Computed values

DFT (r2SCAN) run on tetragonal LaPdGe₂Si (space group I4mm) (remark: without LO-TO splitting) finished: maximum zone-center phonon frequency (no LO-TO splitting) = 332 1/cm
DFT (r2SCAN) run on trigonal Na₂PdF₆ (space group P3̄m1), at p = 5 GPa (remark: without LO-TO splitting) finished: maximum zone-center phonon frequency (no LO-TO splitting) = 634 1/cm